DFT results

Compound; Space group; Case; Theory; Remark; Result
InAuY; P6̄2m, hexagonal; -; r2SCAN meta-GGA; -; formation energy -0.88 eV/atom
La2AsTe; R-3m; neutral Te-on-As antisite, 28-atom cell; HSE06 hybrid DFT; -; density of states within about 0.4 eV of the Fermi level 0.345 states/eV per atom
ZrHf₂S₄Se₂; -; sheet; SCAN; -; "calculated widest gap near the Fermi level 1.353 eV; calculated gap between filled and empty levels 1.353 eV"
AlAg (100) surface; P4/mmm, tetragonal; thickness t = 7.1 Å; r2SCAN meta-GGA; -; work function 3.85 eV
Sr₂P (110) surface; Fd3̄m, cubic; thickness t = 11.0 Å; r2SCAN+SOC; -; density of states within about 0.2 eV of the Fermi level 0.347 states/eV per atom
Au₃Ni; P4/mmm, tetragonal; -; r2SCAN meta-GGA; doubtful: the average over energy may be far from the value at the Fermi level itself, and can even change the other way; density of states within about 0.4 eV of the Fermi level 0.869 states/eV per atom
Sc2AsS; R-3m; (11-20) surface, 5.6 Å film; r2SCAN meta-GGA; -; work function 3.60 eV
Ru₆Nb₂B (111) surface; Fm3̄m, cubic; thickness t = 18.2 Å; WC; doubtful: it includes the strain energy of another functional's geometry; surface energy 3.07 J/m2
SnPbLi₂S₂Se₂; P2, monoclinic; -; DFT (PBEsol); -; "lattice constant a 6.809 Å; lattice constant b 6.840 Å; lattice constant c 7.940 Å; density 5.046 g/cm³; mean distance to the nearest neighbour 2.516 Å; β of the conventional cell 90.02 °"
AlIn₄PAs₄; I4̄m2, tetragonal; -; PET-MAD-S 1.6 (machine-learned potential); -; formation energy -0.42 eV/atom
Hf3S3Se2Te; P3m1; neutral Se-on-Te antisite, 36-atom cell, from the pure elements; SevenNet-0 (machine-learned potential); doubtful: it includes the strain energy of another functional's geometry; formation energy -0.87 eV
ZnRh₂Ba (112̄0) surface; R3̄m, rhombohedral; thickness t = 4.4 Å; DFT (PBEsol); -; density of states within about 0.2 eV of the Fermi level 1.327 states/eV per atom
RhLaSi₂; P2₁/m, monoclinic; -; PET-OMat-S (machine-learned potential); without LO-TO splitting; highest zone-center phonon 382 cm-1
Al₆GaAg₂; C2/m, monoclinic; Cᵢ⁰ defect, 27-atom supercell; DFT-LDA; -; density of states within about 0.4 eV of the Fermi level 0.358 states/eV per atom
distrontium silicate (010) surface; Fddd, orthorhombic; thickness t = 7.6 Å; r2SCAN+D3(BJ)-ATM; -; surface energy 1.38 J/m2
Co₇FeTi₈; Fd3̄m, cubic; two solute atoms far from each other; r2SCAN+rVV10; doubtful: it includes the strain energy of another functional's geometry; interaction energy of the pair (negative for attraction) 0.021 eV
Th2Tl2Au2Se5S; Amm2; -; PBE0; doubtful: it includes the strain energy of another functional's geometry; energy of mixing from ThTlAuSe3 and ThTlAuS3 in the Cmcm structure 0.216 meV/atom
Ti₄CSb₂ (001) surface; I4/mmm, tetragonal; thickness t = 14.0 Å; PET-OMAD-S (machine-learned potential); -; surface energy 0.54 J/m2
Ti2GaC MAX phase; P63/mmc; Sn substituting for Ga, 1 in 8; HSE06 hybrid DFT; -; density of states within about 0.4 eV of the Fermi level 0.248 states/eV per atom
layered lithium chromite; R3̄m, rhombohedral; N_O defect, 1 out of 14; mBJ; not the ground state; "net spin moment of the cell 20 μB; largest spin moment on one atom 2.723 μB"
AlAuPr (010) surface; Pnma, orthorhombic; thickness t = 4.5 Å; DFT (PBEsol); -; magnetic moment 0.90 μB/atom
ordered Mg₀.₄Zn₀.₆S; Imm2, orthorhombic; Sᵢ⁰ defect, 30-atom supercell; MS0; -; "calculated widest gap near the Fermi level 3.040 eV; calculated gap between filled and empty levels 3.040 eV"
rubidium tetrachloroaurate(III); C2/c, monoclinic; Cd_Au defect, 1 out of 6; DFT (PBEsol); -; "net spin moment of the cell 1 μB; largest spin moment on one atom 0.176 μB"
La2Ni4InGa3; P-4m2; -; DFT-LDA; -; density of states within about 0.4 eV of the Fermi level 0.766 states/eV per atom
barium nickel vanadate; R3̄, rhombohedral; S_O defect (site 2 of 2), 1 out of 32; r2SCAN meta-GGA; -; "net spin moment of the cell 0.000 μB; largest spin moment on one atom 1.627 μB"
strontium orthovanadate; R3̄m, rhombohedral; Lu_Sr defect (10-fold site), 1 out of 6; r2SCAN meta-GGA; -; substitution energy 1.02 eV
CsH₄AlO₂F₄; C2/c, monoclinic; v_F⁰ defect (site 1 of 2), 24-atom supercell, referenced to the pure elements; SevenNet-0 (machine-learned potential); doubtful: a label or description may not fit the structure that was computed; formation energy 5.64 eV
NbTaScLuO₈; P2, monoclinic; -; DFT (PBEsol); doubtful; electron effective mass 2.25 m_e
YNaP₂S₆; P1̄, triclinic; v_Y⁰ defect, 40-atom supercell, referenced to the pure elements; MACE-MPA-0 (machine-learned potential); -; formation energy 7.50 eV
Ru₃Mo₂W; P6̄m2, hexagonal; -; HSE06 hybrid DFT; -; density of states within about 0.2 eV of the Fermi level 0.636 states/eV per atom
SnGe₄Se₂Te₃ (112̄0) surface; R3m, rhombohedral; thickness t = 6.2 Å; HSE12; doubtful: the cell's symmetry or starting geometry may have kept it from a lower structure; electron affinity 4.09 eV
Ag₇Pd₂; P3̄1m, trigonal; -; PET-OMat-S (machine-learned potential); without LO-TO splitting; highest zone-center phonon 155 cm-1